DFT results

Q: What does r2SCAN+rVV10 give for a ferroelectric Pca2_1 Hf₀.₅Zr₀.₅O₂(001) film sandwiched between Nb(110) electrodes under short-circuit conditions (8 cation layers, ordered cation arrangement, mismatch taken up by straining the bcc Nb, abrupt interfaces, no domain walls, P = 0 taken at cubic fluorite) (remark: not checked against measurements)?
A: The lower principal strain of the electrode to fit the film (positive if tensile) is -4.0 % and the higher principal strain of the electrode to fit the film (positive if tensile) is -2.3 %.

Q: What does r2SCAN+rVV10 give for a short-circuited SrRuO₃/BaTiO₃/SrRuO₃ (001) capacitor with a tetragonal P4mm film and RuO₂-terminated electrodes (abrupt interfaces, cubic-phase perovskite SrRuO₃ strained to match a single-domain, BaO-terminated film of 17 cation planes) (remark: not checked against measurements)?
A: The lower principal strain of the electrode to fit the film (positive if tensile) is 1.2 % and the higher principal strain of the electrode to fit the film (positive if tensile) is 1.2 %.

Task: estimate the r2SCAN+rVV10 result for a short-circuited Pt(001)/PbTiO₃(001)/Pt(001) capacitor with a tetragonal P4mm film (thickness 17 cation planes, terminated by TiO₂, in-plane biaxial strain -3%, face-centered cubic platinum strained to match the ferroelectric, abrupt junctions, single-domain state) (remark: not checked against measurements).
Answer: lower principal strain of the electrode to fit the film (positive if tensile) -4.4 % and higher principal strain of the electrode to fit the film (positive if tensile) -4.4 %

Q: What does r2SCAN+rVV10 give for a shorted metal-ferroelectric-metal structure of Pca2_1 ZrO₂(001) with V-terminated VN(111) as top and bottom electrodes (8 cation layers, rock-salt VN strained to match the film, abrupt interfaces, single domain, polarization referenced to cubic fluorite) (remark: not checked against measurements)?
A: The lower principal strain of the electrode to fit the film (positive if tensile) is 4.8 % and the higher principal strain of the electrode to fit the film (positive if tensile) is 5.0 %.

Task: estimate the r2SCAN+rVV10 result for a hexagonal wurtzite AlN(0001) slab between the Ti-terminated (111) surfaces of two TiC electrodes shorted together (8 cation layers, mismatch taken up by straining the rock-salt TiC, abrupt interfaces, no domain walls) (remark: not checked against measurements).
Answer: lower principal strain of the electrode to fit the film (positive if tensile) 1.5 % and higher principal strain of the electrode to fit the film (positive if tensile) 1.5 %

Task: estimate the r2SCAN+rVV10 result for a ferroelectric Pca2_1 HfO₂(001) film sandwiched between W(110) electrodes under short-circuit conditions (single-domain ferroelectric 6 cation planes thick, misfit taken up by straining bcc W, abrupt interfaces, taking P = 0 for cubic fluorite) (remark: not checked against measurements).
Answer: lower principal strain of the electrode to fit the film (positive if tensile) -0.1 % and higher principal strain of the electrode to fit the film (positive if tensile) 1.7 %

Task: estimate the r2SCAN+rVV10 result for an MFM capacitor of tetragonal (P4mm) KNbO₃ (001) with its TiN(001) top and bottom electrodes shorted (17 cation planes thick, ending in NbO2, rock-salt TiN strained to fit the film, abrupt single-domain model) (remark: not checked against measurements).
Answer: lower principal strain of the electrode to fit the film (positive if tensile) -6.0 % and higher principal strain of the electrode to fit the film (positive if tensile) -6.0 %

Task: estimate the r2SCAN+rVV10 result for a short-circuited Pd(001)/PbTiO₃(001)/Pd(001) capacitor with a tetragonal P4mm film (17 cation planes thick, ending in TiO2, fcc Pd strained to fit the film, abrupt single-domain model) (remark: not checked against measurements).
Answer: lower principal strain of the electrode to fit the film (positive if tensile) -0.5 % and higher principal strain of the electrode to fit the film (positive if tensile) -0.5 %

Task: estimate the r2SCAN+rVV10 result for a w-AlN(0001) capacitor (W(110) electrodes, shorted, V = 0) (monodomain ferroelectric 12 cation layers thick, bcc W strained to be commensurate with it, sharp interfaces) (remark: not checked against measurements).
Answer: lower principal strain of the electrode to fit the film (positive if tensile) -1.7 % and higher principal strain of the electrode to fit the film (positive if tensile) 0.4 %

Task: estimate the r2SCAN+rVV10 result for a ferroelectric Pca2_1 Hf₀.₅Zr₀.₅O₂(001) film sandwiched between Cu(110) electrodes under short-circuit conditions (monodomain ordered-alloy ferroelectric 8 cation layers thick, fcc Cu constrained to its in-plane lattice, abrupt interfaces, polarization with respect to Fm-3m fluorite) (remark: not checked against measurements).
Answer: lower principal strain of the electrode to fit the film (positive if tensile) -2.0 % and higher principal strain of the electrode to fit the film (positive if tensile) -0.2 %

Task: estimate the r2SCAN+rVV10 result for a short-circuited Ir(001)/KNbO₃(001)/Ir(001) capacitor with a tetragonal P4mm film (17 cation planes thick, ending in NbO2, fcc Ir strained to fit the film, abrupt single-domain model) (remark: not checked against measurements).
Answer: lower principal strain of the electrode to fit the film (positive if tensile) 3.2 % and higher principal strain of the electrode to fit the film (positive if tensile) 3.2 %

Q: What does r2SCAN+rVV10 give for a shorted metal-ferroelectric-metal structure of Pca2_1 Hf₀.₅Zr₀.₅O₂(001) with Ti-terminated TiN(111) as top and bottom electrodes (abrupt monodomain MFM stack, ordered alloy of 6 cation layers, rs-TiN strained to the ferroelectric's lattice, P with respect to cubic fluorite) (remark: not checked against measurements)?
A: The lower principal strain of the electrode to fit the film (positive if tensile) is 1.2 % and the higher principal strain of the electrode to fit the film (positive if tensile) is 1.4 %.